Calculated properties

## B-tantalum(V) oxide, neutral Ta vacancy, 28-atom simulation cell
r2SCAN results
average nearest-neighbor outward relaxation at the defect site: -0.252 Å
largest atomic shift in the host crystal: 1.734 Å

## GaAl5P3As3 (space group P3m1), neutral Al vacancy (site 2 of 5), 48-atom simulation cell
r2SCAN results
average nearest-neighbor outward relaxation at the defect site: 0.033 Å
largest atomic shift in the host crystal: 0.260 Å